DFT results

LAK on r2SCAN geometries gives a Zn atom (bonded to 5 O; 2.49 Å from the defect) at interstitial H (charge -1; as a hydroxyl; nearest metals Zn at 2.4 Å, Ga at 2.4 Å, Zn at 2.5 Å, In at 2.7 Å and In at 2.8 Å) in amorphous InGaZnO4 (remark: such values missed their lab check; a learned potential made the glass; metals trap two of the electrons, and in HSE06 such forms are almost never as stable as charge +1) a C_Q(⁶⁷Zn) of -9.6 MHz.